First-principles data

DFT-r2SCAN run on Au2 Nb2 V1 (Fmmm) finished: density of states within about 0.4 eV of the Fermi energy = 0.690 states/eV per atom
DFT-PBEsol run on Nb1 O12 Yb6 (R-3) (remark: doubtful: two programs disagree under PBEsol) finished: density of states within about 0.4 eV of the Fermi energy = 3.267 states/eV per atom
DFT (LDA) run on Cr8Al3B (P422), on the lattice of W8Al3B finished: density of states within about 0.4 eV of the Fermi energy = 0.883 states/eV per atom
DFT (LDA) run on ordered Ba0.25Sr0.75Al2 (P3m1) finished: density of states within about 0.4 eV of the Fermi energy = 0.518 states/eV per atom
DFT-r2SCAN run on As1 Mn3 Pd1 (P-4m2) finished: density of states within about 0.4 eV of the Fermi energy = 0.371 states/eV per atom, largest normal-mode wavenumber at the simulation cell's Brillouin-zone center = 292.3 1/cm, max. atomic spin moment ms = 4.225 μ_B
DFT (LDA) run on In2CuGa3O6 (C2/m), +3% biaxial strain in the (001) plane finished: density of states within about 0.4 eV of the Fermi energy = 0.214 states/eV per atom
DFT-PBEsol run on A15 Mo3Ge finished: density of states within about 0.4 eV of the Fermi energy = 0.481 states/eV per atom, G_VRH = 129.3 GPa, VRH-averaged elastic modulus E = 332.5 GPa, C11 = 471.7 GPa, C12 = 152.3 GPa, C44 = 112.2 GPa
r²SCAN+D3(BJ) run on Hf2 Nb2 Si4 Ta1 Ti1 (P2/m) finished: density of states within about 0.4 eV of the Fermi energy = 0.350 states/eV per atom, excess enthalpy over a mechanical mixture of P4/m TaTiNb4Si4 and P4/m TaTiHf4Si4 = -6.599 meV/atom
DFT (LDA) run on Co2 Ta3 Ti1 (Fmm2) finished: density of states within about 0.4 eV of the Fermi energy = 0.991 states/eV per atom
r²SCAN+rVV10 run on As4 Co1 Rh3 (Pm) finished: density of states within about 0.4 eV of the Fermi energy = 0.464 states/eV per atom, excess enthalpy over a mechanical mixture of Pnma RhAs and Pnma CoAs = 17.41 meV/atom
DFT-PBEsol run on Al2 Cr1 N1 Sc1 (P4/mmm) finished: density of states within about 0.4 eV of the Fermi energy = 0.853 states/eV per atom, DOS spin polarization near EF = -8.25 %
DFT-r2SCAN run on Au1 Cu1 Ge2 La2 Zn4 (Amm2) finished: density of states within about 0.4 eV of the Fermi energy = 0.373 states/eV per atom, largest normal-mode wavenumber at the simulation cell's Brillouin-zone center = 237.8 1/cm, excess enthalpy over a mechanical mixture of I4mm LaAuZn2Ge and I4mm LaCuZn2Ge = -2.911 meV/atom
DFT-PBEsol run on Ag8Sn3Ge (P1) finished: density of states within about 0.4 eV of the Fermi energy = 0.327 states/eV per atom, largest normal-mode wavenumber at the simulation cell's Brillouin-zone center = 145.7 1/cm, excess enthalpy over a mechanical mixture of C2/m Ag2Sn and C2/m Ag2Ge = 0.581 meV/atom
DFT-PBEsol run on Pb5 Si1 Sn2 (R3m) finished: density of states within about 0.4 eV of the Fermi energy = 0.251 states/eV per atom, largest normal-mode wavenumber at the simulation cell's Brillouin-zone center = 263.3 1/cm
DFT-r2SCAN run on Co4 Ga1 Hf3 (Im-3m) finished: density of states within about 0.4 eV of the Fermi energy = 0.403 states/eV per atom, DOS spin polarization near EF = 74.05 %, largest normal-mode wavenumber at the simulation cell's Brillouin-zone center = 213.5 1/cm, max. atomic spin moment ms = 1.140 μ_B, excess enthalpy over a mechanical mixture of Pm-3m CoGa and Pm-3m CoHf = 9.981 meV/atom
HISS run on Sc3 Si1 Te2 (C2/m) finished: density of states within about 0.4 eV of the Fermi energy = 0.313 states/eV per atom
optB86b-vdW run on Ni3Ag2AuIn6 (R-3) finished: density of states within about 0.4 eV of the Fermi energy = 0.477 states/eV per atom
DFT-PBEsol run on ordered Ba0.25Sr0.75CuSb (C2/m) finished: density of states within about 0.4 eV of the Fermi energy = 0.221 states/eV per atom, largest normal-mode wavenumber at the simulation cell's Brillouin-zone center = 191.4 1/cm, excess enthalpy over a mechanical mixture of P63/mmc BaCuSb and P63/mmc SrCuSb = 3.651 meV/atom
r²SCAN+rVV10 run on In1 Ni4 Sn7 (Amm2) finished: density of states within about 0.4 eV of the Fermi energy = 0.398 states/eV per atom
HISS run on CaPtGeSi2 (Fmm2) finished: density of states within about 0.4 eV of the Fermi energy = 0.221 states/eV per atom
DFT-r2SCAN run on As2 La6 Sb1 Te3 (C2/m) finished: density of states within about 0.4 eV of the Fermi energy = 0.446 states/eV per atom, largest normal-mode wavenumber at the simulation cell's Brillouin-zone center = 162.3 1/cm, excess enthalpy over a mechanical mixture of P4/mmm La2AsTe and P4/mmm La2SbTe = -0.821 meV/atom
DFT-HSE06 run on Ta3Mo3Pt2 (R32) finished: density of states within about 0.4 eV of the Fermi energy = 0.754 states/eV per atom, largest normal-mode wavenumber at the simulation cell's Brillouin-zone center = 261.6 1/cm
DFT-HSE06 run on Al1 S2 Se2 W1 (Cmmm) finished: density of states within about 0.4 eV of the Fermi energy = 0.444 states/eV per atom, largest normal-mode wavenumber at the simulation cell's Brillouin-zone center = 434.0 1/cm
DFT-HSE06 run on Au1 Ca1 Sb1 (Amm2) finished: density of states within about 0.4 eV of the Fermi energy = 0.216 states/eV per atom
AM05 run on Cu3 Hf1 S1 Se3 (R3m) finished: density of states within about 0.4 eV of the Fermi energy = 0.678 states/eV per atom, excess enthalpy over a mechanical mixture of P-43m HfCu3S4 and P-43m HfCu3Se4 = -3.395 meV/atom
r²SCAN+rVV10 run on Ti3TaSe6Te2 (P2/m), on the lattice of Hf3TaSe6Te2 finished: density of states within about 0.4 eV of the Fermi energy = 0.532 states/eV per atom
HISS run on Al1 O2 Sb1 (C2/m) finished: density of states within about 0.4 eV of the Fermi energy = 0.118 states/eV per atom, largest normal-mode wavenumber at the simulation cell's Brillouin-zone center = 665.1 1/cm
DFT-HSE06 run on ordered FeRh3Al0.5Ga1.5 (I4mm) finished: density of states within about 0.4 eV of the Fermi energy = 0.279 states/eV per atom, DOS spin polarization near EF = -30.28 %, max. atomic spin moment ms = 3.720 μ_B, excess enthalpy over a mechanical mixture of P4/mmm FeRh3Al2 and P4/mmm FeRh3Ga2 = 0.191 meV/atom
rev-vdW-DF2 run on Al1 Nb1 Ti1 W1 (Cmm2) finished: density of states within about 0.4 eV of the Fermi energy = 0.590 states/eV per atom
WC run on Al4 Ni3 Sc1 (Im-3m) finished: density of states within about 0.4 eV of the Fermi energy = 0.816 states/eV per atom
DFT-PBEsol run on Ag4 V1 (C2/m) finished: density of states within about 0.4 eV of the Fermi energy = 0.735 states/eV per atom, G_VRH = 44.28 GPa, VRH-averaged elastic modulus E = 118.3 GPa, largest normal-mode wavenumber at the simulation cell's Brillouin-zone center = 205.0 1/cm, max. atomic spin moment ms = 2.407 μ_B, Poisson's ratio νH in the Hill approximation = 0.336
optB88-vdW run on Y2PS (C2/m) finished: density of states within about 0.4 eV of the Fermi energy = 0.339 states/eV per atom